First-principles data

1. NiTa2O6 (P321): r²SCAN+U, with HSE06's ε∞ maximum phonon frequency ω_max at Γ (with NAC) 887 cm^-1, greatest of the three principal refractive indices 2.29
2. hexagonal Gd2O3 (P-3m1): r²SCAN, with HSE06's ε∞ maximum phonon frequency ω_max at Γ (with NAC) 614 cm^-1
3. orthorhombic YWO₄ (Cmmm, No. 65): r²SCAN+U, with HSE06's ε∞ maximum phonon frequency ω_max at Γ (with NAC) 859 cm^-1, greatest of the three principal refractive indices 2.21
4. TiVO4 (P-421m): r²SCAN+U, with HSE06's ε∞ maximum phonon frequency ω_max at Γ (with NAC) 869 cm^-1, greatest of the three principal refractive indices 2.64
5. monoclinic Na₁₄Cu₇Ti₅Sn₂O₂₈ (P2/m, No. 10): r²SCAN+U, with HSE06's ε∞ maximum phonon frequency ω_max at Γ (with NAC) 674 cm^-1, birefringence Δn at zero frequency 3.16
6. monoclinic CaFeF₅ (C2/c, No. 15): r²SCAN+U, with HSE06's ε∞ maximum phonon frequency ω_max at Γ (with NAC) 681 cm^-1, birefringence Δn at zero frequency 0.54
7. monoclinic CoGeNb₂O₈ (C2/m, No. 12): r²SCAN+U, with HSE06's ε∞ maximum phonon frequency ω_max at Γ (with NAC) 845 cm^-1, birefringence Δn at zero frequency 4.04
8. orthorhombic Gd₂AlSbO₇ (Imma, No. 74): r²SCAN, with HSE06's ε∞ maximum phonon frequency ω_max at Γ (with NAC) 770 cm^-1
9. Mn3TiO8 (Pm): r²SCAN+U, with HSE06's ε∞ maximum phonon frequency ω_max at Γ (with NAC) 830 cm^-1, birefringence Δn at zero frequency 2.51
10. hexagonal GdFeO₃ (P6₃cm, No. 185): r²SCAN+U, with HSE06's ε∞ maximum phonon frequency ω_max at Γ (with NAC) 725 cm^-1
11. monoclinic GdB₃O₆ (C2/m, No. 12): r²SCAN, with HSE06's ε∞ maximum phonon frequency ω_max at Γ (with NAC) 1555 cm^-1
12. orthorhombic FeTi₂TaO₈ (Cmmm, No. 65): r²SCAN+U, with PBEsol+U's ε∞ maximum phonon frequency ω_max at Γ (with NAC) 843 cm^-1, birefringence Δn at zero frequency 3.89
13. monoclinic AlCrO₂(OH)₂ (Pm, No. 6): r²SCAN+U, with HSE06's ε∞ maximum phonon frequency ω_max at Γ (with NAC) 2811 cm^-1
14. monoclinic Cu₂Ti₃O₈ (C2/m, No. 12): r²SCAN+U, with HSE06's ε∞ maximum phonon frequency ω_max at Γ (with NAC) 761 cm^-1, greatest of the three principal refractive indices 2.38
15. orthorhombic CoTiTa₂O₈ (Cmmm, No. 65): r²SCAN+U, with HSE06's ε∞ maximum phonon frequency ω_max at Γ (with NAC) 851 cm^-1
16. tetragonal NbVO₄ (I4₁md, No. 109): r²SCAN, with HSE06's ε∞ maximum phonon frequency ω_max at Γ (with NAC) 856 cm^-1, greatest of the three principal refractive indices 2.41
17. tetragonal MgV₄O₉ (P4/n, No. 85): r²SCAN+U, with HSE06's ε∞ maximum phonon frequency ω_max at Γ (with NAC) 1078 cm^-1, birefringence Δn at zero frequency 0.33
18. MnVO3 (Cc): r²SCAN+U, with HSE06's ε∞ maximum phonon frequency ω_max at Γ (with NAC) 760 cm^-1, greatest of the three principal refractive indices 2.70
19. triclinic Cu₂(BF₄)F₃ (P1̄, No. 2): r²SCAN+U+rVV10, with HSE06's ε∞ maximum phonon frequency ω_max at Γ (with NAC) 1234 cm^-1, combined spectral width of the hyperbolic regions 475 cm^-1
20. orthorhombic ThVO₃ (Pnma, No. 62): r²SCAN+U, with HSE06's ε∞ maximum phonon frequency ω_max at Γ (with NAC) 629 cm^-1, greatest of the three principal refractive indices 2.27